Simulation summary

At the HSE06@PBE level, orthorhombic Al3B5N8 (Pmm2) (at 3 GPa) shows a calculated minimum direct band gap of 4.373 eV.

At the r²SCAN level, hexagonal WSe3 (P6/mmm) (at 8 GPa) shows an average DOS within approximately ±0.4 eV of the Fermi level of 0.663 states/eV per atom.

At the GGA-PBEsol level, rhombohedral Na4TiSiF12 (R-3m) (in the unit cell of Na4MnSiF12) shows a calculated minimum direct band gap of 5.049 eV.

According to GGA-PBE, β-Sn3N4 (P6_3/m) (uniaxial [0001] strain of +1.5%) has an average strain perpendicular to the loading direction of -0.411 %.